VCo₃Ni₄(1 0 0) slab (I4/mmm), t_film = 8.6 Å by r2SCAN (remark: doubtful) -> near-Fermi-level density of states (DOS, window half-width ≈ 0.2 eV) 0.773 states/eV per atom, spin polarisation in the vicinity of the Fermi level -53.29 %, maximum spin magnetic moment on a single atom 2.150 Bohr magnetons
LaPd4Sn6 (I-42m), (001) surface, 15.0 Å film by r2SCAN -> near-Fermi-level density of states (DOS, window half-width ≈ 0.2 eV) 0.435 states/eV per atom
Nb5In (P4/mmm), (101) surface, 9.6 Å film by HISS -> near-Fermi-level density of states (DOS, window half-width ≈ 0.2 eV) 0.471 states/eV per atom
Zr₅Zn₄Ga(1 1 0) slab (P4/mmm), t_film = 6.5 Å by LDA -> near-Fermi-level density of states (DOS, window half-width ≈ 0.2 eV) 1.024 states/eV per atom
BiTeSe₄ (P2/m) by r2SCAN+D3(BJ) -> near-Fermi-level density of states (DOS, window half-width ≈ 0.2 eV) 0.507 states/eV per atom
ZrPt₂Si₂ (P4/nmm) by HSE06 -> near-Fermi-level density of states (DOS, window half-width ≈ 0.2 eV) 0.298 states/eV per atom
HfAgZn, (10-10) film, about 13 Å thick (on the ordered crystal's own axes), with Cu for the outermost Ag by optB88-vdW -> near-Fermi-level density of states (DOS, window half-width ≈ 0.2 eV) 0.795 states/eV per atom
Nb2MoNi (P4/mmm), (110) surface, 6.8 Å film by HISS -> near-Fermi-level density of states (DOS, window half-width ≈ 0.2 eV) 0.666 states/eV per atom
palladium diselenide (PdSe₂), thin film exposing the (112̄0) face, ~8 Å thick, outermost Pd replaced by Pt by SOGGA -> near-Fermi-level density of states (DOS, window half-width ≈ 0.2 eV) 0.663 states/eV per atom
NbAu2Ag (P4/mmm), (110) surface, 8.1 Å film by rMS-RPBEl -> near-Fermi-level density of states (DOS, window half-width ≈ 0.2 eV) 0.863 states/eV per atom
YZr₃(0001) slab (P6₃/mmc), t_film = 5.2 Å by r2SCAN -> near-Fermi-level density of states (DOS, window half-width ≈ 0.2 eV) 1.667 states/eV per atom
LaPd₇As₂(1 0 0) slab (I4/mmm), t_film = 8.3 Å by r2SCAN -> near-Fermi-level density of states (DOS, window half-width ≈ 0.2 eV) 0.415 states/eV per atom
Nb₂V₃Mo₂(101̄1) slab (R3̄m), t_film = 7.5 Å by PBEsol -> near-Fermi-level density of states (DOS, window half-width ≈ 0.2 eV) 1.096 states/eV per atom
BaCuZn2 (R-3m), (11-20) surface, 8.5 Å film by WC -> near-Fermi-level density of states (DOS, window half-width ≈ 0.2 eV) 0.728 states/eV per atom
YSc₂Ir₃ (P4/mmm) by LDA (remark: doubtful) -> near-Fermi-level density of states (DOS, window half-width ≈ 0.2 eV) 0.295 states/eV per atom
YbNi2Si2 (I4/mmm), (100) surface, 5.8 Å film by HSE06 -> near-Fermi-level density of states (DOS, window half-width ≈ 0.2 eV) 0.391 states/eV per atom
MoPd7 (I4/mmm), (100) surface, 3.9 Å film by HSE06 -> near-Fermi-level density of states (DOS, window half-width ≈ 0.2 eV) 0.492 states/eV per atom
L12 VRh₃(3 1 1) slab, t_film = 5.7 Å by HSE12s -> near-Fermi-level density of states (DOS, window half-width ≈ 0.2 eV) 0.734 states/eV per atom
Co₄Ni(1 0 0) slab (C2/m), t_film = 10.6 Å by PBEsol+SOC -> near-Fermi-level density of states (DOS, window half-width ≈ 0.2 eV) 1.140 states/eV per atom, maximum spin magnetic moment on a single atom 1.811 Bohr magnetons, largest magnitude of the atomic orbital moment μL 0.112 Bohr magnetons
PdIn₂(0 1 0) slab (Fddd), t_film = 12.3 Å by HSE06 -> near-Fermi-level density of states (DOS, window half-width ≈ 0.2 eV) 0.352 states/eV per atom
Sc₄GaC₂Sb (P6̄m2) by r2SCAN+SOC -> near-Fermi-level density of states (DOS, window half-width ≈ 0.2 eV) 0.253 states/eV per atom
Mg2Sc2Zr, (001) film, about 11 Å thick (on the ordered crystal's own axes), with Ag for the outermost Mg by r2SCAN -> near-Fermi-level density of states (DOS, window half-width ≈ 0.2 eV) 0.885 states/eV per atom
CrIrNi(0 1 0) slab (P2₁/m), t_film = 10.4 Å by HSE06 -> near-Fermi-level density of states (DOS, window half-width ≈ 0.2 eV) 0.507 states/eV per atom
Mn₄Al₃, thin film exposing the (001) face, ~10 Å thick ({100} of the parent cubic lattice) by HSE06 -> near-Fermi-level density of states (DOS, window half-width ≈ 0.2 eV) 0.623 states/eV per atom
Ti₂GaN(112̄0) slab (R3m), t_film = 8.9 Å by HSE06 -> near-Fermi-level density of states (DOS, window half-width ≈ 0.2 eV) 0.386 states/eV per atom
Ta₇Cr₆, thin film exposing the (101̄1) face, ~8 Å thick, outermost Cr replaced by Co by r2SCAN (remark: doubtful) -> near-Fermi-level density of states (DOS, window half-width ≈ 0.2 eV) 0.996 states/eV per atom, spin polarisation in the vicinity of the Fermi level -5.64 %, maximum spin magnetic moment on a single atom 1.471 Bohr magnetons
Hf₃Fe₂In(1 0 1) slab (P4/mmm), t_film = 11.7 Å by mBEEF -> near-Fermi-level density of states (DOS, window half-width ≈ 0.2 eV) 0.641 states/eV per atom
TiCrMnAl (F-43m) by r2SCAN+rVV10 (remark: doubtful) -> near-Fermi-level density of states (DOS, window half-width ≈ 0.2 eV) 0.671 states/eV per atom, average band velocity magnitude at EF 2.715 10⁵ m/s, spin polarisation in the vicinity of the Fermi level -87.10 %, maximum spin magnetic moment on a single atom 2.536 Bohr magnetons
HfRhCoGa(1 1 0) slab (F4̄3m), t_film = 8.6 Å by PBEsol -> near-Fermi-level density of states (DOS, window half-width ≈ 0.2 eV) 0.561 states/eV per atom, maximum spin magnetic moment on a single atom 0.000 Bohr magnetons
CaRhSb2 (P4/nmm), (100) surface, 10.8 Å film by r2SCAN (remark: doubtful) -> near-Fermi-level density of states (DOS, window half-width ≈ 0.2 eV) 0.453 states/eV per atom
Fe₂Co₂Ni(1 0 0) slab (I4mm), t_film = 6.1 Å by HSEsol (remark: doubtful: the run may have ended in a false, metastable or unconverged electronic or spin state) -> near-Fermi-level density of states (DOS, window half-width ≈ 0.2 eV) 0.277 states/eV per atom, spin polarisation in the vicinity of the Fermi level -29.34 %, maximum spin magnetic moment on a single atom 3.261 Bohr magnetons
SrMg5In2 (Immm), (010) surface, 13.0 Å film by TM -> near-Fermi-level density of states (DOS, window half-width ≈ 0.2 eV) 0.502 states/eV per atom